First-principles data

Crystal, Space group, Method, Result
CuZrF6, "P-1, #2", r²SCAN, elastic constant C44 27.5 GPa; elastic constant C55 27.5 GPa; elastic constant C66 20.6 GPa; elastic constant C14 14.8 GPa; elastic constant C15 2.5 GPa; elastic constant C16 3.8 GPa
YSc3Mg4, "P4/mmm, #123", r²SCAN, magnetic moment per atom 0.06 μB/atom
Li2SO4, "Cmcm, #63", r²SCAN, "m_h* along a 1.8 m_0; hole effective mass along the c axis 2.7 m_0; m*_h,b 3.5 m_0"
BiCr2WO8, "Cmmm, #65", r2SCAN+U, first-neighbor distance r(W–O) 1.92 Å; first-neighbor distance r(Cr–O) 1.98 Å; first-neighbor distance r(Bi–O) 2.13 Å